DFT results

AlAs$_2$Ga$_2$InP$_2$ [P2, monoclinic]; HSE12 (remark: doubtful: it includes the strain energy of another functional's geometry); mixing enthalpy with respect to P-42m InGa$_2$AlP$_4$ and P-42m InGa$_2$AlAs$_4$: 7.359 meV per atom